First-principles data

With harmonic transition-state theory on r2SCAN+rVV10//rev-vdW-DF2, we obtain for the fragmentation of adsorbed SiH$_3$N(CH$_3$)$_2$ into N(CH$_3$)$_2$ and SiH$_3$ adspecies on Si-terminated CoSi$_2$(111) (remark: the same calculation in rev-vdW-DF2 missed its lab check on barriers; the surface itself rearranges; only an estimate, as no saddle converged) a decadic logarithm of the forward rate coefficient in s⁻¹ at 200 °C of 6.0, a decadic logarithm of the forward rate coefficient in s⁻¹ at 300 °C of 7.2, a decadic logarithm of the forward rate coefficient in s⁻¹ at 400 °C of 8.1, a base-10 logarithm of the per-site reverse rate constant in s⁻¹ at 300 °C and unit coverages of 0.7 and a log10 γ at 300 °C, γ = reaction probability per gas-surface collision of -1.5.